At the r2SCAN level, tetragonal HfTaB2(110) (No. 123) (7.0 Å film) shows a mean distance to the closest neighbouring atom of 2.311 Å, a slab thickness d between the centres of the outermost atoms of 5.003 Å and a minimum atomic pair distance r_min of 2.209 Å.
According to PBEsol, the (100) surface of WMoSi4 (C2/m) (11.7 Å film) has a mean distance to the closest neighbouring atom of 2.549 Å, a slab thickness d between the centres of the outermost atoms of 10.23 Å and a minimum atomic pair distance r_min of 2.511 Å.
According to PBEsol, orthorhombic SnSi2CGe2(010) (No. 44) (7.7 Å film) has a mean distance to the closest neighbouring atom of 2.235 Å, a slab thickness d between the centres of the outermost atoms of 6.518 Å and a minimum atomic pair distance r_min of 1.929 Å.
According to PBEsol, orthorhombic TiPdSi2(100) (No. 31) (7.8 Å film) has a mean distance to the closest neighbouring atom of 2.494 Å, a slab thickness d between the centres of the outermost atoms of 6.080 Å and a minimum atomic pair distance r_min of 2.450 Å.
According to PBEsol, α-diplatinum silicide(100) (9.8 Å film) has a mean distance to the closest neighbouring atom of 2.434 Å, a slab thickness d between the centres of the outermost atoms of 8.000 Å and a minimum atomic pair distance r_min of 2.403 Å.
At the PBEsol level, trigonal HfSiC2(11-20) (No. 156) (8.3 Å film) shows a mean distance to the closest neighbouring atom of 1.939 Å, a slab thickness d between the centres of the outermost atoms of 7.092 Å and a minimum atomic pair distance r_min of 1.784 Å.
At the PBEsol level, rhombohedral Zr3N2(0001) (No. 167) (10.4 Å film) shows a mean distance to the closest neighbouring atom of 2.165 Å, a slab thickness d between the centres of the outermost atoms of 9.461 Å and a minimum atomic pair distance r_min of 2.042 Å.
According to PBE, the (010) surface of Sc5InN6 (Cmmm) (13.7 Å film) has a mean distance to the closest neighbouring atom of 2.218 Å, a slab thickness d between the centres of the outermost atoms of 11.60 Å and a minimum atomic pair distance r_min of 2.167 Å.
At the PBEsol level, C40 niobium disilicide(0001) (No. 180) (8.8 Å film) shows a mean distance to the closest neighbouring atom of 2.565 Å, a slab thickness d between the centres of the outermost atoms of 6.606 Å and a minimum atomic pair distance r_min of 2.541 Å.
At the PBEsol level, a (110) film of AgCl (about 10 Å thick, with Au for the outermost Ag) shows a mean distance to the closest neighbouring atom of 2.673 Å, a thickness between the outermost atoms of 7.675 Å and a distance from a substituted site to the nearest host atom in the film of 2.660 Å.
At the PBE level, orthorhombic Mo2Fe(001) (No. 69) (12.9 Å film) shows a mean distance to the closest neighbouring atom of 2.582 Å, a slab thickness d between the centres of the outermost atoms of 10.52 Å and a minimum atomic pair distance r_min of 2.566 Å.
According to PBEsol, the (11-20) surface of Li2Ag2Cl3Br (R3m) (9.5 Å film) has a mean distance to the closest neighbouring atom of 2.414 Å, a slab thickness d between the centres of the outermost atoms of 9.290 Å and a minimum atomic pair distance r_min of 2.282 Å.